First-principles data

r2SCAN+rVV10 predicts that a neutral As vacancy in Zr6CoAs2 (P31m) (27-atom cell, from the pure elements) has a ΔE_f of 5.09 eV.
BEEF-vdW predicts that the (100) facet of Au₈Ga₃Sn₂ (C2/m) (13.4 Å thick film) (remark: doubtful: it includes the strain energy of another functional's geometry) has a γ_surf of 0.59 J/m^2.
r2SCAN+D3(BJ)-ATM gives CuSO4 (Pnma) (remark: not the ground state) a maximum spin magnetic moment on a single atom of 0.744 μ_B. Measurements on it find an ordered moment of 0.83 μB (for Cu, 4.2 K).
r2SCAN predicts that the point defect Li(Si) in Ru₂Si (Pnma) (1 out of 8) has a lattice parameter along the a axis of 5.227 angstrom, a length of lattice vector b of 4.006 angstrom, a unit cell dimension c of 7.413 angstrom, a ⟨d⟩ from the doped site to its 10 NNs of 2.594 angstrom and a relative change in volume per atom of -0.361 %.
PET-MAD-S 1.6+D3(BJ) (machine-learned potential) gives Sn2Mo2S5Se3 (Cm) a softest optical mode frequency at q = 0 (negative if unstable) of 38.81 cm-1.
PBEsol predicts that the point defect Ag(Mg) in Ca₄MgIn₃ (R3̄m) (1 out of 4) has a substitution energy E_sub of -0.17 eV.
r2SCAN predicts that the (010) surface of MnBSi (P21/m) (7.1 Å film) (remark: doubtful) has a net magnetic moment μ of 0.20 Bohr magnetons per atom.
r2SCAN+D3(BJ) predicts that Ag5Cu2 (R-3m) has a density of states within about 0.4 eV of the Fermi energy of 0.257 states/eV per atom.
r2SCAN predicts that PdNi₄S₈ (F4̄3m) has a V/N of 16.7 Å^3/atom.
PBE0 gives Ca₆SnSiO₂ (P4/mmm) a theoretical band gap of 1.00 eV.
r2SCAN gives the point defect Fe(Co) in Y₂Ru₃CoSi₄ (P4̄m2) (1 out of 4) a lattice parameter along the a axis of 4.091 angstrom, a unit cell dimension c of 9.613 angstrom, a ⟨d⟩ from the doped site to its 4 NNs of 2.314 angstrom and a relative change in volume per atom of 0.121 %.
mBEEF predicts that the point defect S(O) (site 1 of 3) in double perovskite Sr₂CaWO₆ (P2₁/c) (1 out of 24) (remark: doubtful: it includes the strain energy of another functional's geometry) has a substitution energy E_sub of 3.71 eV.
r2SCAN-L gives Ru₃CoNi₂Al₆ (I4/mmm) a density of states within about 0.4 eV of the Fermi energy of 0.264 states/eV per atom.
r2SCAN+D3(BJ) gives Sr₂IrO₃ (Immm) a formation enthalpy of -2.24 eV/atom.
TM gives SrZrAs2O8 (C2/m) a formation enthalpy of -2.24 eV/atom.
HISS gives the point defect Se(S) (next to 4 Ag and 2 Y) in CaYAgS₃ (C2/m) (1 out of 18) a theoretical largest energy gap near the Fermi level of 1.865 eV and a theoretical energy gap between occupied and unoccupied states of 1.865 eV.
BEEF-vdW predicts that LaYAgCu (P4mm) (remark: doubtful) has an average Fermi velocity of 3.585 10⁵ m/s.
optB88-vdW predicts that a neutral Mo vacancy (site 2 of 2) in Mo3VTe8 (Imm2) (24-atom cell, from the pure elements) (remark: doubtful: it includes the strain energy of another functional's geometry) has a ΔE_f of 1.86 eV.
HSE06 gives the (010) surface of InGaAsSb (Cm) (4.3 Å film) a theoretical band gap of 1.89 eV.
PBEsol predicts that Mg substituting for Sc in NaScP2S6 (Fdd2) (1 in 4) has a substitution energy E_sub of 3.12 eV.
PBEsol+D3 gives B₈P₂As₂Bi₃Sb (Pm) (remark: doubtful: it includes the strain energy of another functional's geometry) an alloy formation enthalpy from the R3m parent compounds B₄PAsSb₂ and B₄PAsBi₂ of 1.210 meV/atom.
HSE12+SOC gives IrRhGe₄ (I4₁/amd) a theoretical band gap of 0.00 eV.
LDA predicts that CuSn₄ (P4/nbm) has a V/N of 22.8 Å^3/atom.
r2SCAN+SOC predicts that Sc₂ZrPd (P4/mmm) has a formation enthalpy of -0.45 eV/atom.